We ran r²SCAN ΔSCF on r²SCAN+rVV10 geometries on a surface Hf atom (bonded to 6 O; 0.9 Å below the adsorbate-free surface's top heavy atom) beside reacted acetylacetone (enol) (split into C5H7O2 (on Hf) and H (on O)) on bare monoclinic HfO2(001) (coverage 0.95 per nm²) (remark: its lab check passed, but had no case like this; the surface is metastable, as it has a lower form; its calibration, in a metal, may not carry over; other products may be lower; less sure for a transition metal in a compound) and found that its Hf 4f7/2 XPS binding energy referred to the vacuum level of the surface before adsorption and calibrated to a single measured peak is 22.02 eV. When a Hf atom (in ClH2HfO2; bonded to 2 O and Cl, and to 2 O of the surface) of the adsorbed product of the step O-HfCl2(OH)* + H2O → O-HfCl(OH)2* + HCl (earlier: HfCl4 binds at O-H and loses Cl as HCl, then H2O replaces the grafted group's Cl with OH, releasing HCl) on α-cristobalite SiO2(101) slab with single (Q3) silanols at a coverage of 4.9 nm⁻² (adsorbed at an areal density of 0.61/nm²) is calculated with r²SCAN ΔSCF on r²SCAN+rVV10 geometries (remark: its lab check passed, but had no case like this; its calibration, in a metal, may not carry over; the product may have lower forms; less sure for a transition metal in a compound), the Hf 4f7/2 XPS binding energy referred to the vacuum level of the surface before adsorption and calibrated to a single measured peak is 23.12 eV.